Simulation summary

PBE run on ordered Ba₀.₅Sr₀.₅HfO₃ (#123), +6.75% shear, axes [001] and [110] (remark: doubtful: the result may have an error that comes from the set-up or the analysis) finished: electron effective mass m* = 0.47 m_0
LDA run on ordered Ga₀.₂₅Al₀.₇₅N (#6), (010)-plane biaxial strain: -1% finished: electron effective mass m* = 0.30 m_0
r2SCAN run on ordered Na₀.₅Li₀.₅O (#194) finished: electron effective mass m* = 1.22 m_0
mBJ run on AlB₇N₈ (#8) finished: electron effective mass m* = 1.66 m_0
LDA run on zeta-Nb₂O₅ finished: electron effective mass m* = 1.23 m_0 [lab value: Nb2O5 (α): electron mass 4 m_e (oxygen-deficient, n-type, Seebeck effect)]
r2SCAN run on ZrPtS₂Se₂, free-standing 2D crystal finished: electron effective mass m* = 0.40 m_0
PBE run on ordered Mg₀.₂₅Zn₀.₇₅Te (#25) finished: electron effective mass m* = 0.10 m_0
PBE run on silver oxide (Ag₂O₃) (#43), +0.8% strain applied along the [001] axis finished: electron effective mass m* = 1.03 m_0
AM05 run on barium lanthanum niobium oxide (Ba₂LaNbO₆) (#12), (010)-plane biaxial strain: -0.8% finished: electron effective mass m* = 0.75 m_0
RPBE run on Mg2CdHgTe4 (Cm), -1.5% biaxial strain in the (001) plane finished: electron effective mass m* = 0.11 m_0
PBE+D4 run on ordered Ga₀.₇₅Al₀.₂₅P₀.₂₅As₀.₇₅ (#160), (0001)-plane biaxial strain: +2% finished: electron effective mass m* = 0.05 m_0
PBEsol run on pyrochlore Bi₂Sn₂O₇ finished: electron effective mass m* = 0.38 m_0